DFT results

carborundum (space group No. 186), tin on the silicon sublattice at the Si core of a basal 30° Shockley partial, 4H polytype, Burgers vector 1/3⟨1-100⟩, line along ⟨11-20⟩, glide plane (0001), core structure: glide set, with its core atoms paired along the line, one defect per 12.3 Å of line by r²SCAN → shortest interatomic distance to Sn at the core in charge state 0 2.11 Å, q_Löwdin(Sn) at the dislocation core, defect charge q = 0 1.13 e, distance r from the core center, most stable site, charge state 0 2.7 Å, excess Voronoi volume of its most stable site in the clean dislocation core, for charge state 0 4.3 %
GaP (space group F-43m), Sn on Ga's site at the Ga core of the Lomer edge dislocation, Burgers vector 1/2⟨110⟩, line along ⟨110⟩, glide plane (001), core structure: 5/7 ring, one defect per 15.4 Å of line by r²SCAN (remark: the crystal between the cell's cores is strongly sheared) → shortest interatomic distance to Sn at the core in charge state +1 2.47 Å, q_Löwdin(Sn) at the dislocation core, defect charge q = +1 0.45 e, distance r from the core center, most stable site, charge state +1 2.1 Å, excess Voronoi volume of its most stable site in the clean dislocation core, for charge state +1 3.7 %
elemental silicon (space group No. 227), Sn_Si at a 60-degree perfect dislocation, Burgers vector 1/2⟨110⟩, line along ⟨110⟩, glide plane (111), core structure: glide set, with a 5/7 ring and its core atoms paired along the line, one defect per 15.4 Å of line by r²SCAN → nearest-neighbour distance of Sn in the bulk, charge state 0 2.53 Å, q_Löwdin(Sn), bulk, defect charge 0 0.17 e, relaxation volume Ω_rel in the bulk for charge state 0 11.8 Å³